Computed values

compound & space group & case & functional & remark & result \\
\hline
Ag2SiAs2(110) surface & I-42d, No. 122 & 12.0-Å-thick slab & r²SCAN+D3(BJ)-ATM & - & electron affinity 3.99 eV \\
MgAgPdZn & Pmmm & - & SG4 & doubtful: the cell and its end members may not have kept one structure & energy of mixing from MgAg2Zn and MgPd2Zn in the P4/mmm structure 21.64 meV/atom \\
MnLaOTe2 & C2/m, No. 12 & - & PBEsol & not the ground state; doubtful: the average over energy may be far from the value at the Fermi level itself, and can even change the other way & spin polarisation near the Fermi level 9.34 % \\
LaCoBN & P4/nmm & (100) surface, 12.9 Å film & TASK & - & density of states within about 0.2 eV of the Fermi level 0.223 states/eV per atom \\
Fe2CaSi2 & I4/mmm, No. 139 & - & HSE06 & - & density of states within about 0.4 eV of the Fermi level 0.419 states/eV per atom; spin polarisation near the Fermi level -6.47 %; largest spin moment on one atom 2.774 μB \\
orthorhombic CaTiO3 & Pnma & (001) surface, 8.0 Å film & HSEsol & - & ionization energy 7.17 eV \\
Mo5Ge3C & P6_3/mcm, No. 193 & neutral Ge monovacancy, 36-atom supercell, referenced to the pure elements & MACE-MPA-0 (machine-learned potential) & - & defect formation energy 1.78 eV \\
Ag3Mg4 & R-3, No. 148 & neutral Ag monovacancy, 28-atom supercell & OFR2 & doubtful & density of states within about 0.4 eV of the Fermi level 0.333 states/eV per atom \\
Nb4O5 & P4_2/nmc, No. 137 & Se-for-O substitution (site 1 of 2), 1 of 20 replaced & HSE06 & - & substitution energy 5.64 eV \\
ordered NbWS3.5Te0.5 & P3m1, No. 156 & - & r²SCAN+D3(BJ) & - & lattice constant a 3.274 Å; lattice constant c 25.12 Å \\
PbKF2Br & Cmcm, No. 63 & - & r2SCAN & - & volume 22.7 Å³/atom \\
Au4Ni(110) surface & I4/m, No. 87 & 8.9-Å-thick slab & PBEsol & - & density of states within about 0.2 eV of the Fermi level 0.578 states/eV per atom \\
Pt4RuLa7 & Cm, No. 8 & Au-for-Pt substitution (site 4 of 4), 1 of 12 replaced & HSE06 & - & density of states within about 0.4 eV of the Fermi level 0.616 states/eV per atom \\
hexagonal CrSi2 & - & Pd-for-Si substitution, 1 of 18 replaced & r2SCAN & - & lattice constant a 4.423 Å; lattice constant c 6.277 Å; mean distance from the doped site to its 10 nearest neighbours 2.545 Å; change in volume per atom 1.977 % \\
Al4NiSc2Ge2(001) surface & I4/mmm, No. 139 & 9.3-Å-thick slab & vdW-DF3-opt1 & doubtful: it includes the strain energy of another functional's geometry & surface energy 1.22 J/m2 \\
Al3NiTa2 & R-3m, No. 166 & Cu-for-Ni substitution, 1 of 4 replaced & AM05 & - & density of states within about 0.4 eV of the Fermi level 0.500 states/eV per atom \\